Calculated properties

crystal  space group  method  remark  result
cesium sodium magnesium selenide CsNaMgSe<sub>2</sub>  I-4m2  r2SCAN  -  reciprocal of the direction-averaged inverse hole effective mass 1.431 m_e; median optical transition energy 6.365 eV
potassium strontium phosphide KSrP  R-3m  PBEsol  doubtful  reciprocal of the direction-averaged inverse hole effective mass 1.494 m_e
MgZrIrAl intermetallic  F-43m  EV93  -  reciprocal of the direction-averaged inverse hole effective mass 0.639 m_e
Ag<sub>2</sub>Ga<sub>2</sub>GeO<sub>6</sub>  C2/m  PBEsol  -  reciprocal of the direction-averaged inverse hole effective mass 1.827 m_e; arithmetic mean of the Voigt and Reuss shear moduli 37.38 GPa; VRH-averaged elastic modulus E 101.7 GPa; highest zone-center phonon frequency of the computed cell 651.0 cm^-1; Poisson's ratio (Voigt–Reuss–Hill average) 0.360; longitudinal sound velocity v<sub>l</sub> (polycrystalline) 5.229 km/s
LiBSe<sub>2</sub>  I-42d  SOGGA11  -  reciprocal of the direction-averaged inverse hole effective mass 0.353 m_e; arithmetic mean of the Voigt and Reuss shear moduli 26.34 GPa; VRH-averaged elastic modulus E 69.63 GPa; elastic tensor component C<sub>11</sub> 122.5 GPa; elastic tensor component C<sub>12</sub> 44.50 GPa
sodium lithium scandium phosphide NaLi<sub>2</sub>ScP<sub>2</sub>  P-3m1  r2SCAN  -  reciprocal of the direction-averaged inverse hole effective mass 0.366 m_e
scandium aluminum nitride Sc<sub>5</sub>Al<sub>2</sub>N<sub>7</sub>  R-3m  r2SCAN+rVV10  -  reciprocal of the direction-averaged inverse hole effective mass 0.433 m_e
Rb<sub>2</sub>In<sub>2</sub>As<sub>2</sub>O  C2/m  TASK  doubtful  reciprocal of the direction-averaged inverse hole effective mass 0.691 m_e
niobium vanadium oxide NbV<sub>3</sub>O<sub>10</sub>  Pm  OFR2  -  reciprocal of the direction-averaged inverse hole effective mass 2.185 m_e
tin hafnium oxide SnHfO<sub>3</sub>  R3m  TASK  -  reciprocal of the direction-averaged inverse hole effective mass 1.027 m_e
K<sub>3</sub>NaMoWO<sub>8</sub>  P3m1  r2SCAN  doubtful  reciprocal of the direction-averaged inverse hole effective mass 3.295 m_e
LuScS<sub>2</sub>BrCl  Pmm2  r2SCAN+D3(BJ)  doubtful  reciprocal of the direction-averaged inverse hole effective mass 0.651 m_e
Zn<sub>3</sub>Mg<sub>2</sub>STe<sub>4</sub>  R3m  PBEsol  -  reciprocal of the direction-averaged inverse hole effective mass 0.268 m_e
Rb<sub>2</sub>Sn<sub>2</sub>PSb  P3m1  r2SCAN  -  reciprocal of the direction-averaged inverse hole effective mass 0.416 m_e
magnesium zinc cadmium telluride MgZnCd<sub>2</sub>Te<sub>4</sub>  Pm  PBEsol  -  reciprocal of the direction-averaged inverse hole effective mass 0.256 m_e; arithmetic mean of the Voigt and Reuss shear moduli 14.72 GPa; VRH-averaged elastic modulus E 39.51 GPa; highest zone-center phonon frequency of the computed cell 258.1 cm^-1; excess enthalpy over a mechanical mixture of Pmc21 MgCdTe<sub>2</sub> and Pmc21 ZnCdTe<sub>2</sub> 5.405 meV atom⁻¹; Poisson's ratio (Voigt–Reuss–Hill average) 0.342
NaAg3ZrSe4  P-43m  LDA  -  reciprocal of the direction-averaged inverse hole effective mass 0.565 m_e
Li<sub>2</sub>GeSiS<sub>4</sub>  Fmm2  LDA  -  reciprocal of the direction-averaged inverse hole effective mass 0.376 m_e
CsSrCO3F  P-6m2  PBEsol  doubtful  reciprocal of the direction-averaged inverse hole effective mass 1.953 m_e
sodium indium chloride NaIn<sub>2</sub>Cl<sub>3</sub>  Immm  BLYP  doubtful: it relaxed to a cell whose proportions differ from the given one's by over 8%  reciprocal of the direction-averaged inverse hole effective mass 0.774 m_e
lead tantalum oxide Pb<sub>3</sub>Ta<sub>2</sub>O<sub>8</sub>  R-3m  r2SCAN+rVV10  -  reciprocal of the direction-averaged inverse hole effective mass 0.974 m_e
Li3NbSeTe3  R3m  r2SCAN+D3(BJ)  -  reciprocal of the direction-averaged inverse hole effective mass 0.399 m_e
B<sub>5</sub>PAs<sub>2</sub>Sb<sub>2</sub>  Imm2  vdW-DF2  -  reciprocal of the direction-averaged inverse hole effective mass 0.250 m_e
magnesium mercury zinc telluride MgHgZn<sub>2</sub>Te<sub>4</sub>  Cm  PBEsol  -  reciprocal of the direction-averaged inverse hole effective mass 0.165 m_e; arithmetic mean of the Voigt and Reuss shear moduli 16.66 GPa; VRH-averaged elastic modulus E 44.34 GPa; Poisson's ratio (Voigt–Reuss–Hill average) 0.330; longitudinal sound velocity v<sub>l</sub> (polycrystalline) 3.357 km/s; shear sound speed (polycrystalline) 1.690 km/s
Al2SiTe  I-42d  TM  -  reciprocal of the direction-averaged inverse hole effective mass 0.275 m_e
Ga2Al3P4As  Imm2  TASK  -  reciprocal of the direction-averaged inverse hole effective mass 0.316 m_e
CdSc<sub>2</sub>SeTe<sub>3</sub>  P1  vdW-DF2  -  reciprocal of the direction-averaged inverse hole effective mass 2.053 m_e; arithmetic mean of the Voigt and Reuss shear moduli 7.97 GPa; VRH-averaged elastic modulus E 21.02 GPa; Poisson's ratio (Voigt–Reuss–Hill average) 0.319; longitudinal sound velocity v<sub>l</sub> (polycrystalline) 2.703 km/s
HgCd<sub>3</sub>S<sub>2</sub>Se<sub>2</sub>  R3m  OFR2  doubtful: the gap is so narrow that the bands may be inverted  reciprocal of the direction-averaged inverse hole effective mass 0.114 m_e
ruthenium phosphide RuP<sub>4</sub>  C222<sub>1</sub>  r2SCAN  -  reciprocal of the direction-averaged inverse hole effective mass 0.384 m_e
RbCN  Pmmn  PBEsol  -  reciprocal of the direction-averaged inverse hole effective mass 3.352 m_e; arithmetic mean of the Voigt and Reuss shear moduli 4.32 GPa; VRH-averaged elastic modulus E 11.82 GPa; Poisson's ratio (Voigt–Reuss–Hill average) 0.368; longitudinal sound velocity v<sub>l</sub> (polycrystalline) 2.930 km/s
In<sub>3</sub>AlSbAs<sub>3</sub>  R3m  r2SCAN  doubtful: the gap is so narrow that the bands may be inverted  reciprocal of the direction-averaged inverse hole effective mass 0.067 m_e
Ruddlesden–Popper Ba<sub>3</sub>Hf<sub>2</sub>S<sub>7</sub>  I4/mmm  revTPSS  -  reciprocal of the direction-averaged inverse hole effective mass 0.797 m_e
calcium mercury zinc telluride CaHgZn<sub>2</sub>Te<sub>4</sub>  I-4  r2SCAN  -  reciprocal of the direction-averaged inverse hole effective mass 0.332 m_e